First-principles data

## amorphous Ga-Zn-O with Ga:Zn = 1:5, Zn atom (bonded to 4 O; 2.62 Å from the defect) at interstitial H (charge +1; as a hydroxyl; nearest metals Zn at 2.4 Å, Zn at 2.5 Å, Zn at 2.5 Å, Zn at 2.6 Å and Zn at 2.6 Å)
LAK on r2SCAN geometries results
remark: such values missed their lab check; a learned potential made the glass
⁶⁷Zn quadrupole coupling constant (C_Q): -19.3 MHz